{"formula": "Mg5La6Ag", "sg": "#65", "case": "neutral V_La defect (14-fold site), 36-atom supercell", "xc": "DFT (PBEsol)", "N(E) within ~0.4 eV of EF [states/eV per atom]": 1.064}